Formula, Symmetry, Case, Functional, Remark, Result
intermediate in the aqueous cleavage of the Si-O bond of SiH(SiH3)2-OH (a cluster model of silicon) by F⁻, -, "3 further explicit waters, etchant at 1 mol/L, associative path; at this point: adduct", ωB97M-V/SMD//B3LYP-D4, -, Si-O Wiberg bond order (bond to the leaving group) 0.53; Si-F Wiberg bond order (new bond) 0.31
clean Ru(0001) surface, -, "band of the symmetric Ru-N stretch of N bonded to two C and two Ru (mixed with the motion of the slab's own bonds; one mode per cell) at the reacting site before the step NMe2* → MeN=CH2* + H* (earlier: NMe2 is adsorbed alone), 1.0 nm² surface cell", GGA-PBEsol, not checked against measurements, "infrared intensity (per cell, field normal to the surface) 1.3 km/mol"
a-In-Ga-O (cation ratio In:Ga = 1:5), -, "O atom (neighbours Ga at 1.87 Å (which has 4 O), Ga at 1.88 Å (5 O), Ga at 1.90 Å (3 O); 2.64 Å from the defect) at interstitial H (charge -1; as H on metal; nearest metals Ga at 1.5 Å, Ga at 3.0 Å, Ga at 3.0 Å, Ga at 3.2 Å and Ga at 3.3 Å)", HSE06 on r2SCAN geometries, such values missed their lab check; a learned potential made the glass; usually not the lowest form at this charge, quadrupole coupling C_Q of ¹⁷O 5.78 MHz; field-gradient asymmetry η 0.30
cubic BN, -, "substitutional Co impurity at the B site, μ_tot(q = 0) = 2 μB, μ_tot(q = -1) = 3 μB", DD-r2SCAN + one-dimensional multiphonon theory with HSE06 coupling, "from an extrapolated curve; other routes probably dominate; such values missed their lab check badly, and real capture can be far faster", direct multiphonon capture cross-section at 300 K (hole capture at charge -1) 3.6e-20 cm²
monoclinic Ga2O3, -, "substitutional Pd impurity at the Ga site, charge state +1, on the octahedral gallium site", HSE, -, distance from Pd to O (the 4 nearest O) 1.98 Å; stretching force constant between Pd and O (the 4 nearest O) 11.7 eV/Å²; distance from Pd to O (the 5th to 6th nearest O) 2.01 Å; stretching force constant between Pd and O (the 5th to 6th nearest O) 9.1 eV/Å²
wurtzite-type AlN(0001) layer contacted on both sides by grounded WSi2(110) electrodes, -, "8 cation planes thick, tetragonal WSi2 strained to fit the film, abrupt single-domain model, polarized from bottom to top, with one N vacancy in the outermost layer at the top interface, one per 75 Å², neutral cell, planes counted from the interface that the polarization points away from", r2SCAN+rVV10, not checked against measurements; an electrode reconstructed, density of states at the Fermi level in cation plane 1 0.0069 per eV per cation; density of states at the Fermi level in cation plane 2 0.00051 per eV per cation; density of states at the Fermi level in cation plane 3 5.3e-05 per eV per cation; density of states at the Fermi level in cation plane 4 2.2e-05 per eV per cation; density of states at the Fermi level in cation plane 5 9.8e-05 per eV per cation; density of states at the Fermi level in cation plane 6 0.0011 per eV per cation
hexagonal ZrB2 (zirconium boride), "P6/mmm, No. 191", interstitial Rh (Rh(i)) diffusion, r²SCAN, -, Bader charge of Rh (at the transition state) -0.72 e; magnetic moment of Rh (at the transition state) 0 μB; relaxation volume (at the transition state) 24.7 Å³; shortest Rh-B distance (at the transition state) 2.06 Å; shortest Rh-Zr distance (at the transition state) 2.11 Å
a-In-Zn-O (cation ratio In:Zn = 1:1), -, "O atom (bonded to 3 In and 1 Zn at 1.94 to 2.42 Å), pristine, quenched model 5", HSE06 on r2SCAN geometries, such values missed their lab check; a learned potential made the glass, quadrupole coupling C_Q of ¹⁷O 4.37 MHz
a-In-Ga-O (cation ratio In:Ga = 1:2), -, "O atom (bonded to 2 In and 1 Ga; 3.37 Å from the defect) at interstitial H (charge -1; as a hydroxyl; nearest metals Ga at 2.3 Å, Ga at 2.5 Å, Ga at 2.5 Å, Ga at 2.6 Å and In at 3.0 Å)", HSE06 on r2SCAN geometries, "such values missed their lab check; a learned potential made the glass; metals trap two of the electrons, and in HSE06 such forms are almost never as stable as charge +1; includes a lasting rearrangement of the glass", quadrupole coupling C_Q of ¹⁷O -2.55 MHz
Sr-site-substituted SrTiO3 in the perovskite structure (6 Pb per 8 f.u.), -, "one stress-free SQS supercell, P4mm symmetry, a_pc ≤ b_pc ≤ c_pc", r2SCAN+rVV10, "this method missed its lab check; the cell is polar, so this may be a frozen ferroelectric's response; omits the quantum motion that keeps real SrTiO3 non-polar", soft-mode frequency along a 69 cm-1; soft-mode frequency along b 69 cm-1; soft-mode frequency along c 144 cm-1; soft-mode share of the ionic permittivity along a 0.39; soft-mode share of the ionic permittivity along b 0.39; soft-mode share of the ionic permittivity along c 0.55
CH3/Ni2Al3(10-11) (Al-terminated), -, -, r2SCAN+rVV10//rev-vdW-DF2, the same calculation in rev-vdW-DF2 missed its lab check on binding energies, harmonic free energy of adsorption at 10 Pa (200 °C) -1.36 eV; harmonic free energy of adsorption at 10 Pa (300 °C) -1.14 eV; harmonic free energy of adsorption at 10 Pa (400 °C) -0.91 eV
SrHfO3 in the perovskite structure with 1 H_i and 1 Hf-site In per 8 f.u., -, "most stable configuration found, fully relaxed, P1 symmetry, pseudocubic a ≤ b ≤ c", PBEsol on r2SCAN+rVV10 geometries, not checked against measurements, mean Born effective charge of H along a 0.77 e; mean Born effective charge of H along b 0.31 e; mean Born effective charge of H along c 0.78 e
a-In-Zn-O (cation ratio In:Zn = 1:5), -, "Zn atom (bonded to 4 O; 3.60 Å from the defect) at interstitial H (charge -1; as H on metal; nearest metals Zn at 1.7 Å, Zn at 1.7 Å, Zn at 1.9 Å, Zn at 3.1 Å and Zn at 3.2 Å)", r²SCAN, "not checked against measurements; a learned potential made the glass; usually not the lowest form at this charge; without the cell's charged background, about 0.2 eV higher per unit of positive charge; with the core hole its sign may differ", initial-state Zn 1s binding-energy shift (relative to its element's mean in the defect-free film) -0.06 eV; initial-state Zn 1s binding-energy shift (relative to the same atom without the defect) -0.15 eV
"thermal ALD of Ni2Si on Ni-terminated δ-Ni2Si(100) (axes b < a < c) from Ni(PF3)4, then SiH2Cl2", -, "doses: 10 Pa for 2 s then 100 Pa for 10 s, with 5 s purges", a mean-field microkinetic model on r2SCAN+rVV10//rev-vdW-DF2 (worse than guessing on published processes), "this model missed its lab check; growth from the precursor alone may be false; some by-products' volatility is assumed; unlimited, CVD-like growth from an endless supply of gas, off the film's composition; the precursor alone deposits more if its residues can form a compound; not yet steady", net Ni growth per cycle (400 °C) 1.4 atoms/nm²; net Si growth per cycle (400 °C) 2.9 atoms/nm²
an adatom of In on free-standing monolayer GaS, -, -, dielectric-dependent range-separated hybrid r2SCAN, such values missed their lab check, transition level above valence band (+1/0) 3.11 eV; transition level below conduction band (+1/0) 1.18 eV; transition level relative to the vacuum level (+1/0) -4.23 eV; transition level above valence band (0/-1) 3.19 eV; transition level below conduction band (0/-1) 1.10 eV; transition level relative to the vacuum level (0/-1) -4.14 eV
cubic ordered Ga0.25Al0.75P, "P-43m, No. 215", "substitutional C impurity at the P site, alloy with ordered site occupancies", r2SCAN with HSE06 band edges + a hydrogenic model with r2SCAN's band mass, this method missed its lab check, transition level above valence band (0/-1) 0.12 eV; transition level below conduction band (0/-1) 2.19 eV
Al2O3/Al0.25Ga0.75N(0001) interface, -, O atom (bonded to 3 Al at 1.73 to 1.94 Å; 1.9 Å from the defect's centre; 4.2 Å into the amorphous Al2O3 from the interface at the Ga face (0001) of Al0.25Ga0.75N) at an O vacancy (charge 0; 2.7 Å into the amorphous Al2O3 from the interface at the Ga face (0001) of Al0.25Ga0.75N) in a stack, r2SCAN ΔSCF on HSE06 geometries, atoms' shifts narrowly missed their lab check; one small model of the interface; the glass has partly ordered; atoms move off their sites, core-level O 1s binding-energy shift (relative to the same atom without the defect) 0.75 eV
cubic Sc2O3, -, "As interstitial, most stable configuration on the diffusion path", r²SCAN, not checked against measurements, "lowest principal value of the elastic dipole (positive if it expands the crystal) (charge -1, Fermi level at the valence band top) 16.6 eV; middle principal value of the elastic dipole (positive if it expands the crystal) (charge -1, Fermi level at the valence band top) 19.7 eV; highest principal value of the elastic dipole (positive if it expands the crystal) (charge -1, Fermi level at the valence band top) 32.9 eV"
gas-phase abstraction Rh(EtCp)(chd) + OH → Rh(cyclo[CH2CHCHCHCHCH])(EtCp) + H2O, -, "chd: 1,3-cyclohexadiene", transition-state theory with Eckart tunneling on PW6B95-D3(BJ)//ωB97X-D3(BJ), "not checked against measurements; in ωB97M-V at 300 °C it's limited by collisions, so only an upper bound; part of the path wasn't followed, so the barrier may be higher; overstated, as the saddle lies below the reactants", "log10 of the rate constant in cm³ molecule⁻¹ s⁻¹ (100 °C, high-pressure limit) -9.3; log10 of the rate constant in cm³ molecule⁻¹ s⁻¹ (200 °C, high-pressure limit) -9.2; log10 of the rate constant in cm³ molecule⁻¹ s⁻¹ (300 °C, high-pressure limit) -9.2; log10 of the rate constant in cm³ molecule⁻¹ s⁻¹ (400 °C, high-pressure limit) -9.2"
HfZrO4, Pc, "N on O's site, on the O site with 2 Hf + 2 Zr neighbours at a mean 2.19 Å, and after taking an electron on the O site with 2 Hf + 2 Zr neighbours at a mean 2.19 Å, net spin 0 μB at charge +5 and 1 μB at charge +4, in a metastable form at charge +4", HSE, it has rearranged away from the named sites; one charge is never the lowest (negative U); an unsure charge correction; a lower structure may be missing; such energies were too low in their lab check, vertical emission energy if radiative (electron capture at charge +5) 0.53 eV; vertical photoionization energy (electron release from charge +4) 3.09 eV
hexagonal WC (tungsten carbide), "P-6m2, No. 187", "Cl interstitial, most stable configuration, Cl on the site of a displaced C atom, 6 W and 9 C neighboring Cl, host C left off lattice positions, Cl from HCl with H2 evolution", r²SCAN, "not checked against measurements; the small cell strains the interstitial, raising its energy", solution energy (without zero-point energy) 9.54 eV; solution energy (with zero-point energy) 9.57 eV
V on Mo's site in amorphous Mo2C, -, mean over sites, RPBE on r2SCAN geometries, not checked against measurements; a learned potential made the glass; sites were chosen for an easy hop of the host's atom, binding energy to a neighbouring Mo vacancy (positive if they attract) -0.11 eV; barrier to hop into a neighbouring Mo vacancy 0.68 eV; activation energy of the vacancy hop relative to Mo's own (barrier difference less binding) -0.03 eV
sphalerite (ZnS), -, "substitutional Co impurity at the Zn site, μ_tot(q = 0) = 3 μB, μ_tot(q = -1) = 2 μB", HSE, -, mass-weighted displacement ΔQ between the charge states (0/-1) 2.09 amu^½ Å; largest displacement of an atom between the charge states (0/-1) 0.15 Å
zincite (ZnO), -, "defect pair of a substitutional Ag impurity at the Zn site and a substitutional F impurity at the O site, lowest-energy structure taken separately for each charge", HSE, not checked against measurements, transition level above the valence band top at a hydrostatic volume change of -1.5% (+1/0) 0.751 eV; transition level above the valence band top at a hydrostatic volume change of +1.5% (+1/0) 0.757 eV; transition level above the valence band top at -2% biaxial strain in the (001) plane (+1/0) 0.572 eV; transition level above the valence band top at +2% biaxial strain in the (001) plane (+1/0) 0.904 eV; transition level above the valence band top at -1% strain under uniaxial stress along [100] in the most favourable orientation (+1/0) 0.725 eV; transition level above the valence band top at +1% strain under uniaxial stress along [100] in the most favourable orientation (+1/0) 0.784 eV
gaseous MoI3, -, name: molybdenum triiodide, binary-encounter-Bethe (BEB) theory on G0W0 levels//ωB97X-D3(BJ), not checked against measurements, total electron-impact ionization cross section at 70 eV 21.7 Å²; total electron-impact ionization cross section at 100 eV 19.9 Å²; total electron-impact ionization cross section at 200 eV 14.6 Å²; total electron-impact ionization cross section at 500 eV 8.11 Å²; total electron-impact ionization cross section at 1000 eV 4.80 Å²
rutile GeO2, "P4_2/mnm, No. 136", "substitutional Cd impurity at the Ge site, μ_tot(q = 0) = 2 μB, μ_tot(q = -1) = 1 μB", DD-r2SCAN + one-dimensional multiphonon theory with HSE06 coupling, "other routes probably dominate; such values missed their lab check badly, and real capture can be far faster", direct multiphonon capture cross-section at 300 K (hole capture at charge -1) 3.3e-22 cm²
acid hydrolysis of the Ge–Se bond in the GeSe cluster model GeH2(OH)-SeGeH3 by aqueous H3O⁺, -, "3 additional explicit H₂O, etchant at 1 mol L⁻¹, associative reaction path", LC-ωPBE-D3(BJ)/SMD//B3LYP-D4, "this method missed its lab check; the vibrations don't confirm a saddle; probably too high, as the hydronium must stay beside the bond", "Gibbs energy of the second transition state relative to the separated reactants (Ge-O forms, 25 °C) 102.1 kJ/mol"
a-In-Zn-O (cation ratio In:Zn = 2:1), -, "O atom (bonded to 2 In and 2 Zn; 2.98 Å from the defect) at interstitial H (charge -1; as a hydroxyl; nearest metals Zn at 2.3 Å, In at 2.5 Å, In at 2.7 Å, In at 2.8 Å and In at 2.9 Å)", LAK on r2SCAN geometries, "such values missed their lab check; a learned potential made the glass; it may ionize in a larger cell; metals trap two of the electrons, and in HSE06 such forms are almost never as stable as charge +1", quadrupole coupling C_Q of ¹⁷O -1.38 MHz
alpha-Al2O3, "R-3c, No. 167", "Ta interstitial, charge -1, spin 1, about C1 symmetry, nucleus: O with 4 Al at 1.82 to 2.14 Å, 3.23 Å from the atom with the most spin", HSE, this charge is never the stable one; the ground state is unsure, isotropic ¹⁷O hyperfine coupling a -22.0 MHz; axial ¹⁷O hyperfine coupling b (A∥ = a + 2b) -2.34 MHz; quadrupole coupling eQVzz/h of ¹⁷O 2.45 MHz; field-gradient asymmetry η 0.36; net spin on the atom (in its Voronoi cell) 0.051 electrons; net s spin on the atom (in its PAW sphere) 0.005 electrons
H2O(ad) → OH(ad) + H(ad) on Cp/Mo(321) (Cp precoverage 2.4 × 10¹⁴ cm⁻²), -, supercell area of 1.67 nm², harmonic transition-state theory on rev-vdW-DF2, this method missed its lab check on clean surfaces' barriers; the layer has a lower arrangement that the search missed, log10 of the forward rate constant in s⁻¹ (200 °C) 10.7; log10 of the forward rate constant in s⁻¹ (300 °C) 11.1; log10 of the forward rate constant in s⁻¹ (400 °C) 11.4
MnCl2 (10-14), -, "reaction Mn(CH3COO)* + Cl* + CH3COOH(g) → Mn(CH3COO)2* + HCl(g) at a top Mn atom (originally bonded to 5 Cl), 1.58 nm² supercell", RPBE//r2SCAN+rVV10, not checked against measurements, reaction energy of the ligand's uptake 0.75 eV
cubic BAs, "F-43m, No. 216", "Co interstitial, 1 × 10^20 defects per cm^3, each with charge +1 and 2 unpaired electrons, no phonon scattering by free carriers", PBEsol (partly with r2SCAN force constants) + T-matrix and Boltzmann transport, "the same calculation in r2SCAN missed its lab check on dopants that give free carriers; leaves out scattering by the defect's spin or reorientation; from a small supercell, whose images affect the defect strongly", "lattice thermal conductivity at 300 K (with only the defect's force-constant change, as if it had no mass) 178 W/(m K)"